Calculated properties

TiCrAs (P-62m) by r2SCAN -> theoretical density 6.49 g/cm3, energy relative to the most stable decomposition products 80 meV atom⁻¹, cohesive energy per atom 4.29 eV/atom, DOS at E_F 0.67 per eV per atom
Cu5O2(PO4)2 (P-1) by r²SCAN+U -> theoretical density 4.76 g/cm3
Fe5SiO8 (P21/c) by r²SCAN+U -> theoretical density 4.89 g/cm3, energy relative to the most stable decomposition products 19 meV atom⁻¹
TaFePd6 (P4/mmm, No. 123) by r2SCAN -> theoretical density 12.28 g/cm3, energy relative to the most stable decomposition products -15 meV atom⁻¹, cohesive energy per atom 5.00 eV/atom, DOS at E_F 0.35 per eV per atom